Computed values

When In₂Sb₂O₅Cl₂ (P-1, no. 2) is calculated with r²SCAN+rVV10, the Sb 5p PDOS per atom integrated over occupied states is 1.6, the occupied Sb 5p band centre relative to the VBM is -3.07 eV, the O 2p PDOS per atom integrated over occupied states is 5.0, the occupied O 2p band centre relative to the VBM is -2.69 eV, the Cl 3p PDOS per atom integrated over occupied states is 5.4 and the occupied Cl 3p band centre relative to the VBM is -1.98 eV. When FrPbBi (Imm2, no. 44) is calculated with HSE06 hybrid DFT, the calculated Eg^dir is 0.82 eV, the calculated electronic band gap Eg with SOC included is 0.62 eV and the calculated smallest same-k valence-to-conduction gap with SOC is 0.67 eV. When Sc₂AsP (P6₃/mmc, no. 194) is calculated with r2SCAN meta-GGA, the Sc 3d PDOS per atom integrated over occupied states is 1.7, the As 4s PDOS per atom integrated over occupied states is 1.6, the barycentre of the filled part of the As 4s band referenced to the Fermi energy is -10.45 eV, the As 4p PDOS per atom integrated over occupied states is 4.0, the barycentre of the filled part of the As 4p band referenced to the Fermi energy is -2.36 eV and the P 3p PDOS per atom integrated over occupied states is 4.1. When KMgCoH₆ (P312, no. 149) is calculated with r²SCAN shifted to the HSE06 gap, the refractive index in the long-wavelength limit is 1.72, the electronic contribution to the dielectric constant is 2.97, the refractive index at 589 nm is 1.76, the birefringence in the long-wavelength limit is 0.052, the birefringence (λ = 589 nm) is 0.059 and the constringence is 32.